orthorhombic CoIr2W in Amm2; BEEF-vdW; net magnetization: 0.20 μB/atom
tetragonal CoCrPt2 in P4/mmm, under biaxial strain of +1.5% in the (001) plane; DFT (r2SCAN); net magnetization: 1.33 μB/atom
trigonal Co9Cr2FeN3 in P-3m1; hybrid DFT (HSE06); net magnetization: 1.70 μB/atom
cubic Co2Mg in Fd-3m; LDA+SOC; net magnetization: 0.79 μB/atom